Calculated properties

1. ZrO2 in non-crystalline form, reaction Zr-O + HCl → Zr-Cl + H-O of one molecule with one Zr-O bond, product, from one representative scissile bond (2.02 Å) with the attacked Zr centre bound to 7 O and the leaving-group O bound to 3 Zr at 107° and 145° to the scissile bond: r2SCAN+rVV10 (remark: a learned potential made the glass; other bonds change too; the molecule falls apart with no barrier; the attacked bond doesn't fully break) distance between the attacked Zr and the leaving O 2.15 Å, Zr···Cl separation of the attacked centre and the guest molecule's Cl 2.63 Å, separation of the migrating hydrogen from the molecule-derived chlorine 3.58 Å, d(O_leaving–H_transferred) 0.98 Å